Computed values

formula & space group & case & method & remark & volume per atom [A^3/atom] \\
\hline
Al4SSe3 & P3m1 & (0001) plane strained biaxially by -1.5% & revPBE+D3(BJ) & - & 22 \\
Mo3S8Ti & P-6m2 & - & GFN1-xTB (tight binding) & doubtful: it relaxed to a cell whose proportions differ from the given one's by over 8% & 18 \\